Simulation summary

formula & theory & remark & result \\
\hline
a single Sb adatom at an A step (with a square microfacet) of Pd(111) & DFT-PBEsol & - & distance to the nearest Pd atom (at the step's foot) 2.59 Å; Bader charge (at the step's foot) 0.62 e; magnitude of its Hirshfeld spin moment (at the step's foot) 0.00 μB \\
single Mo atom adsorbed on a pseudomorphic Pd bilayer on Cu(100) & r2SCAN+rVV10 & a lower site may have been missed; the adatom is partly embedded, or the surface buckles under it; probably depends on the cell's size; functionals disagree on its spin; the added element's arrangement is assumed & distance to the nearest Pd atom (at its lowest site) 2.45 Å; height above the clean surface's outermost atom (at its lowest site) 1.57 Å; Bader charge (at its lowest site) 0.87 e; magnitude of its Hirshfeld spin moment (at its lowest site) 2.04 μB \\